orthorhombic AuSr2Ge3 (Fmmm), Cd incorporated on the Au sublattice, 1 of 4 replaced / OFR2 / density of states within about 0.4 eV of the Fermi level 0.267 states/eV per atom
RuW4V5, (101)-cut slab, thickness ≈ 9 Å, indexed as {510} in the underlying cubic cell, Cr substituted for the outermost V / DFT (LDA) / density of states within about 0.2 eV of the Fermi level 0.932 states/eV per atom / spin polarisation near the Fermi level 10.45 % / largest spin moment on one atom 2.961 μB
rhombohedral SnCoFe7Ta3 (R3m) / DFT-PBEsol / density 12.07 g/cm³ / mean distance to the nearest neighbour 2.502 Å / lattice constant a 4.752 Å / lattice constant c 23.45 Å / mean distance from Fe to its 6 nearest neighbours 2.377 Å / mean distance from Co to its 6 nearest neighbours 2.418 Å
monoclinic CsCd4P2Bi (C2/m) / PET-OMAD-S (machine-learned potential) / volume 28.1 Å³/atom
trigonal NiHf6Se2 (P31m), neutral Ni interstitial, supercell size: 27 atoms / DFT-PBEsol / density of states within about 0.4 eV of the Fermi level 0.662 states/eV per atom
(11-20)-oriented trigonal RhNaS2 surface (P-3m1), 5.4 Å thin film / hybrid DFT (HSE06) / ionization potential 5.06 eV
hexagonal SnCu3 (P6_3/mmc) / DFT-PBEsol / density of states within about 0.4 eV of the Fermi level 0.263 states/eV per atom
1T-TaS2 (P-3m1) / optB88-vdW / density of states within about 0.4 eV of the Fermi level 0.473 states/eV per atom
tetragonal Pt2YLa2 (P4/mbm), neutral vacancy on the Pt sublattice, supercell size: 30 atoms / r²SCAN+SOC / density of states within about 0.4 eV of the Fermi level 0.932 states/eV per atom
monoclinic In2Sb3GaTe9 (Cm) / optPBE-vdW (remark: doubtful: it includes the strain energy of another functional's geometry) / formation energy -0.16 eV/atom
AlB2-type YB2, Ca incorporated on the Y sublattice, 1 of 8 replaced / TM / substitution energy 1.73 eV
(10-11)-oriented rhombohedral Ca4Se3 surface (R-3m), 10.6 Å thin film / DFT (r2SCAN) (remark: doubtful: the cells may differ in a second way, such as a distortion that only some of them made, so their differences needn't come from the stated change) / surface energy 0.97 J/m2
orthorhombic Co6Ir6MoNb3 (Imm2) / PET-OMat-S (machine-learned potential) / bulk modulus 255 GPa
(110)-oriented tetragonal AuPt4 surface (I4/m), 13.3 Å thin film / r²SCAN+SOC (remark: doubtful: it includes the strain energy of another functional's geometry) / surface energy 2.13 J/m2
(100)-oriented tetragonal Ga2Au2Y surface (I4/mmm), 7.9 Å thin film / hybrid DFT (HSE06) / work function 4.16 eV
orthorhombic B3PN2 (Cmcm) / GFN1-xTB (tight binding) (remark: doubtful: the cell and its end members may not have kept one structure) / energy of mixing from BN and BP in the P63/mmc structure 194.8 meV/atom
orthorhombic WTaS4 (Pmmn), atomically thin sheet, 1-layer / rev-vdW-DF2 / density of states within about 0.2 eV of the Fermi level 0.399 states/eV per atom
tetragonal InPd12Y3 (P4/mmm), Sc incorporated on the Y sublattice (site 2 of 2), 1 of 6 replaced / DFT (r2SCAN) / density of states within about 0.4 eV of the Fermi level 0.569 states/eV per atom
triclinic CrInBF6 (P1), O incorporated on the F sublattice (site 4 of 6), 4.17% O doping / DFT (r2SCAN) / lattice constant a 4.764 Å / lattice constant b 5.407 Å / lattice constant c 5.596 Å / mean distance from the doped site to its nearest neighbour 1.389 Å / change in volume per atom -7.184 %
SiAsS, neutral vacancy on the Si sublattice in a sheet, 36-atom supercell, referenced to the pure elements / hybrid DFT (HSE06) / formation energy 4.02 eV
monoclinic PbThI5Br (Cc) / revM06 (remark: doubtful: it includes the strain energy of another functional's geometry) / energy of mixing from ThPbI6 and ThPbBr6 in the P-31c structure 3.167 meV/atom
trigonal RhTeBr (P3m1), atomically thin sheet, 3-layer-thick film / DFT (r2SCAN) (remark: doubtful: the gap is so narrow that the bands may be crossed or inverted) / theoretical smallest direct gap 0.464 eV
hexagonal AuZr2C (P6_3/mmc), neutral vacancy on the C sublattice, 32-atom supercell, referenced to the pure elements / optB88-vdW (remark: doubtful: it includes the strain energy of another functional's geometry) / formation energy 2.63 eV
tetragonal GaInYLa (P4mm) / optPBE-vdW / density of states within about 0.2 eV of the Fermi level 0.651 states/eV per atom / mean Fermi velocity 3.537 10⁵ m/s
tetragonal HgZnPd12Fe2 (I4/mmm) / DFT (r2SCAN) / volume 14.9 Å³/atom
bct In / AM05 / density of states within about 0.4 eV of the Fermi level 0.488 states/eV per atom
tetragonal Ga2CuIr2FeHf2 (P-4m2), neutral Ga on the Cu site, supercell size: 32 atoms / DFT-PBEsol / density of states within about 0.4 eV of the Fermi level 0.473 states/eV per atom / spin polarisation near the Fermi level 27.68 % / net spin moment of the cell 2.487 μB / largest spin moment on one atom 0.776 μB
VNbO4 (P-6m2), neutral Nb-on-V antisite, 24-atom cell / rVV10 / density of states within about 0.4 eV of the Fermi level 0.435 states/eV per atom / spin polarisation near the Fermi level -30.55 % / net spin moment of the cell 5.17 μB / largest spin moment on one atom 0.625 μB
CsCl-type CoSi, Zn incorporated on the Co sublattice, 12.5% Zn doping / HISS / density of states within about 0.4 eV of the Fermi level 0.203 states/eV per atom / spin polarisation near the Fermi level 59.70 % / net spin moment of the cell 6.28 μB / largest spin moment on one atom 1.270 μB
tetragonal TaTi2ZrGe2 (P4mm), neutral vacancy on the Ta sublattice, supercell size: 24 atoms / vdW-DF-C09 / density of states within about 0.4 eV of the Fermi level 0.806 states/eV per atom
orthorhombic ordered MoS0.5Se1.5 (Pmm2), neutral vacancy on the S sublattice, supercell size: 48 atoms / evGW@r²SCAN / theoretical widest gap near the Fermi level 0.874 eV / theoretical gap between filled and empty levels 0.874 eV
NbO (Pm-3m), F substituting for O, 1 in 12 / hybrid DFT (HSE06) / density of states within about 0.4 eV of the Fermi level 0.336 states/eV per atom